Computed values

With HSE06, we obtain for a rhodium-for-niobium substitution in pyrochlore Nb<sub>2</sub>Ca<sub>2</sub>O<sub>7</sub> (1 in every 8 substituted) (remark: doubtful: it includes the strain energy of another functional's geometry) a ΔE<sub>sub</sub> of 8.94 eV.
With SevenNet-0 (machine-learned potential), we obtain for a titanium-for-gallium substitution in Ga<sub>2</sub>Se<sub>2</sub>Te (I4<sub>1</sub>md) (1 in every 16 substituted) a ΔE<sub>sub</sub> of -1.03 eV.
Calculations on a zinc-for-arsenic substitution in AsSBr (P2<sub>1</sub>/m) (1 in every 8 substituted) with rVV10 yield a ΔE<sub>sub</sub> of -0.28 eV.
With MACE-MPA-0 (machine-learned potential), we obtain for an antimony-for-tin substitution (next to 2 Ge and 2 Sn) in Si<sub>2</sub>GeSn (Pmm2) (1 in every 8 substituted) a ΔE<sub>sub</sub> of 0.06 eV.